- strontium silver selenide (SrAg$_2$Se$_2$) in I4/mmm, No. 139: DFT-PBEsol (remark: doubtful) orientationally averaged effective hole mass (harmonic average) 0.799 m₀
- Ti2N in P-3m1, +1.2% shear strain between [11-20] and [1-100]: DFT-HSE06 lowest zone-centre optic mode frequency (negative when imaginary) 202.4 cm-1
- RuWO5 in Amm2: DFT-PBEsol lowest zone-centre optic mode frequency (negative when imaginary) 64.60 cm-1
- intermetallic Zr$_3$Mg$_2$ in R$\bar{3}$m, No. 166, on the lattice of Ti3Mg2: DFT (LDA) DOS near E$_F$ (about ±0.2 eV) 1.120 states/eV per atom
- AuCuSe$_4$SnZn in I$\bar{4}$, No. 82: PET-MAD-S 1.6 (machine-learned potential) average volume per atom 24 Å³ per atom
- intermetallic LaGa$_6$Al in P4/mmm, No. 123: PET-MAD-S 1.6 (machine-learned potential) average volume per atom 20 Å³ per atom
- Ca$_4$GeP$_4$Sn in Cm, No. 8: HSEsol conduction-band effective mass 0.31 m₀
- lithium nickel phosphide (LiNiP) in P4/nmm, No. 129, on the lattice of RhNiP: vdW-DF3-opt1 theoretical E$_{gap}$ 0.0 eV
- intermetallic Ru$_4$PtAl$_5$ in P4/mmm, No. 123, on the lattice of Co4PtAl5: WC DOS near E$_F$ (about ±0.2 eV) 0.501 states/eV per atom
- intermetallic LiTiPtIn in F$\bar{4}$3m, No. 216: DFT-r2SCAN theoretical smallest direct gap 1.514 eV
- intermetallic Be$_4$ZrTi in Immm, No. 71, +1% biaxial strain in the (001) plane, other dimensions held: DFT-r2SCAN lowest zone-centre optic mode frequency (negative when imaginary) 85.22 cm-1
- MgSeTe$_3$Zn$_3$ in Pmm2, No. 25: DFT-PBEsol (remark: doubtful) static dielectric constant ε$_0$ 10
- CdZn3S3Se in R3m: RS-DDH theoretical E$_{gap}$ 2.5 eV
- magnesium selenide (MgSe) in R3m, No. 160, -1.6% uniaxial strain along [1-100]: DFT-r2SCAN lowest zone-centre optic mode frequency (negative when imaginary) 51.14 cm-1, κ$_l$,avg (300 K) 20.54 W m⁻¹ K⁻¹, lattice thermal conductivity κ$_⊥$ (normal to c) at 300 K 21.09 W m⁻¹ K⁻¹, c-axis lattice thermal conductivity at 300 K 19.45 W m⁻¹ K⁻¹, orientation-averaged phonon thermal conductivity at 300 K for isotopically pure material 22.62 W m⁻¹ K⁻¹
- CdS$_4$SeZn$_4$ in R3m, No. 160: DFT-r2SCAN average volume per atom 21 Å³ per atom
- vanadium chromium boride (VCrB$_2$) in Amm2, No. 38: DFT (LDA) average volume per atom 8 Å³ per atom
- Au$_2$Ba$_4$O$_4$S$_4$Sr in Immm, No. 71: TASK (remark: doubtful) orientationally averaged effective hole mass (harmonic average) 2.940 m₀
- Ac$_2$Cs$_2$S$_3$Se in Pm, No. 6, -0.8% uniaxial strain along [100]: DFT-r2SCAN (remark: without LO-TO splitting) ω$_{max}$(Γ) 230 cm-1
- CdS$_2$TeZn$_2$ in P3m1, No. 156: DFT (LDA) bulk elastic modulus 65 GPa
- intermetallic Ir$_5$Pt$_3$ in P4/mmm, No. 123: MACE-MPA-0 (machine-learned potential) lowest zone-centre optic mode frequency (negative when imaginary) 49.54 cm-1
- S$_2$Sb$_2$SnTe$_2$ in R3m, No. 160: rVV10 theoretical E$_{gap}$ 0.0 eV
- vanadium trialuminide (VAl$_3$) in Pm$\bar{3}$m, No. 221, at 12 GPa: HISS lowest zone-centre optic mode frequency (negative when imaginary) 287.0 cm-1
- sodium magnesium gallium oxide (NaMg$_2$GaO$_4$) in I$\bar{4}$2m, No. 121: MACE-MPA-0 (machine-learned potential) (remark: without LO-TO splitting) ω$_{max}$(Γ) 596 cm-1
- Hf2V3Pt in R-3m, +0.75% uniaxial strain along [0001]: OFR2 average volume per atom 16 Å³ per atom
- intermetallic MgIr$_2$Sn$_2$ in P$\bar{3}$m1, No. 164: DFT-r2SCAN lattice parameter a 4.472 angstrom, unit-cell parameter c 5.428 angstrom, crystal density 11.41 g/cc, average distance from each atom to its closest neighbor 2.688 angstrom
- lanthanum indium silicide (La$_3$In$_2$Si) in P$\bar{3}$m1, No. 164: DFT-PBEsol average volume per atom 28 Å³ per atom
- PtSi$_3$Ti$_4$ in Cmmm, No. 65: DFT-PBEsol (remark: doubtful: it relaxed to a cell whose proportions differ from the given one's by over 8%) electrical resistivity at 300 K 33 uOhm cm
- intermetallic ZrIr$_2$Ni in P4/mmm, No. 123: r2SCAN+rVV10 formation energy -0.7 eV/atom
- lanthanum tantalate (LaTaO$_4$) in I4$_1$/amd, No. 141: SCAN (remark: doubtful: it includes the strain energy of another functional's geometry) formation energy -3.5 eV/atom
- NOP in Cc, No. 9: DFT-PBEsol theoretical E$_{gap}$ 5.0 eV
- potassium bromide (KBr$_2$) in R$\bar{3}$m, No. 166: optPBE-vdW average volume per atom 44 Å³ per atom
- rocksalt lead selenide, at 2 GPa: DFT-HSE06 lattice parameter a 6.097 angstrom, crystal density 8.386 g/cc, average distance from each atom to its closest neighbor 3.049 angstrom, minimum first-shell distance around Pb 3.049 angstrom, longest Pb–X distance (X = first-shell neighbor) 3.049 angstrom, relative change in volume ΔV/V$_0$ -3.568 % [lab value: PbSe (clausthalite, cubic, Fm-3m) at ambient pressure: density 8.1 g/cm³ (single crystal); PbSe (cubic, Fm-3m) at ambient pressure: a = 6.122 Å]